PBEsol ΔSCF on r2SCAN geometries gives the complex formed by a carbon-on-nitrogen substitution and a boron vacancy in boron nitride in No. 216 (charge -2, atom: B with 1 C at 1.55 Å and 3 N at 1.55 to 1.61 Å, 1.6 Å from the defect) (remark: such values missed their lab check, which had only other elements) a core-level B 1s binding-energy shift (relative to the perfect crystal) of -2.10 eV.